First-principles data

Q: What does r2SCAN+D4 give for ordered Rb₀.₅K₀.₅NaSe₀.₂₅S₀.₇₅ (I4mm) (remark: doubtful: it includes the strain energy of another functional's geometry)?
A: The energy of mixing from RbKNa2Se2 and RbKNa2S2 in the P4mm structure is 4.270 meV/atom.